Computed values

Q: What does r2SCAN give for Ba3ScSn2O9 in P-3m1?
A: The EFG V<sub>zz</sub> (Sc) is -0.12 ×10²¹ V/m², the EFG asymmetry parameter η at the Sc site is 0.00, the unsigned quadrupole coupling constant (QCC) of Sc is 0.662 MHz, the highest zero-field quadrupole resonance frequency of the Sc nuclei is 0.142 MHz, the EFG V<sub>zz</sub> (Sn) is 0.56 ×10²¹ V/m² and the EFG asymmetry parameter η at the Sn site is 0.00.

Task: estimate the r2SCAN result for Sc<sub>3</sub>ZnAl<sub>3</sub>Ge<sub>2</sub> in P-62m.
Answer: EFG V<sub>zz</sub> (Ge) -6.10 ×10²¹ V/m², EFG asymmetry parameter η at the Ge site 0.00, unsigned quadrupole coupling constant (QCC) of Ge 28.9 MHz and highest zero-field quadrupole resonance frequency of the Ge nuclei 4.82 MHz